Simulation summary

| compound | symmetry | system | functional | remark | result |
|---|---|---|---|---|---|
| rhombohedral Sr2SeI2 | R-3m, #166 | - | rVV10 | - | minimum optical phonon frequency ω_min at the Γ point (imaginary modes negative) 46.63 cm-1 |
| Ag2SnGeTe4 | Fmm2 | - | DFT-PBEsol | - | electronic density of states near the Fermi level (within about 0.2 eV) 0.124 states/eV per atom; Hill shear modulus 12.21 GPa; VRH Young's modulus 32.83 GPa; Hill-averaged Poisson ratio 0.345; longitudinal sound speed in the polycrystalline material 2.911 km/s; v_t (polycrystal) 1.418 km/s |
| rhombohedral HfTi2Cr2N5 | R3m, #160 | - | DFT-PBEsol | - | electronic density of states near the Fermi level (within about 0.2 eV) 0.362 states/eV per atom; spin polarisation near the Fermi level -14.53 %; largest atomic spin magnetic moment 1.986 μB |
| orthorhombic Mg5SnSe4Te2 | Pmm2, #25 | - | PET-OMAD-S (machine-learned potential) | - | minimum optical phonon frequency ω_min at the Γ point (imaginary modes negative) -76.09 cm-1 |
| monoclinic Zr2PtS6 | C2/m, #12 | at 6 GPa | optB88-vdW | - | hole effective mass m_h* harmonically averaged over directions 0.463 m_e |
| CdCoSe2 | P-4m2 | - | RPA@PBEsol | not the ground state; doubtful: it includes the strain energy of another functional's geometry | formation enthalpy -0.16 eV per atom |
| monoclinic Ti6NbAl5 | P2/m, #10 | - | DFT-HSE06 | - | computed E_g 0.00 eV |
| NaCl-type InTe | - | uniaxial [110] strain of +2%, laterally clamped | DFT-r2SCAN | - | ⟨d_NN⟩ 3.116 Å; shortest Te–neighbor distance in the first coordination shell 3.116 Å; first-shell Te bond distance (max.) 3.147 Å |
| monoclinic NbPt2Se4Te2 | Cm, #8 | +1% strain applied along the [010] axis | r2SCAN+rVV10 | - | electronic density of states near the Fermi level (within about 0.2 eV) 0.469 states/eV per atom; E_strain 0.716 meV/atom; applied uniaxial stress (σ > 0 for tension) 0.956 GPa |
| rhombohedral BaSrZn2 | R3m, #160 | - | SOGGA | - | atomic volume 34.8 Å^3/atom |
| trigonal NaInSnF6 | P312, #149 | - | DFT-HSE06 | - | computed minimum direct energy gap 3.998 eV |
| monoclinic Sr2Pb4I11Br | Pm, #6 | - | rVV10 | - | atomic volume 42.8 Å^3/atom |